Computed values

When the reaction O-H* + HfI4 → O-HfI3* + HI at a full inhibitor layer of butylphosphonic acid (bound by BuPO3H2 + OH* → PC4H10O3* + H2O; 3.4 per nm²) on amorphous SiO2 with 4.1 OH/nm² (1.45 nm² cell, gas at 10 Pa) is calculated with transition-state theory on rev-vdW-DF2//r2SCAN+rVV10 (remark: not checked against measurements; an unconfirmed saddle; one patch of a glass that a learned potential made; the separated products may be too high; the slab has a lower form; with estimated vibrations), the log10 of the net rate per site in s⁻¹ at 150 °C, for this reaction in the absence of competing ones is -17.4, the log10 of the net rate per site in s⁻¹ at 250 °C, for this reaction in the absence of competing ones is -13.8 and the log10 of the net rate per site in s⁻¹ at 350 °C, for this reaction in the absence of competing ones is -11.7.
When the reaction benzaldehyde → C7H5O* + H* (by C-H scission) on bare Ru(0001) surface (1.01 nm² cell, gas at 10 Pa) is calculated with transition-state theory on r2SCAN+rVV10 (remark: this method missed its lab check on sticking probabilities; assumes that the H is carried off), the log10 of the net rate per site in s⁻¹ at 150 °C, for this reaction in the absence of competing ones is 4.4, the log10 of the net rate per site in s⁻¹ at 250 °C, for this reaction in the absence of competing ones is 4.3, the log10 of the net rate per site in s⁻¹ at 350 °C, for this reaction in the absence of competing ones is 4.3 and the log10 of the net rate per site in s⁻¹ at 450 °C, for this reaction in the absence of competing ones is 4.3.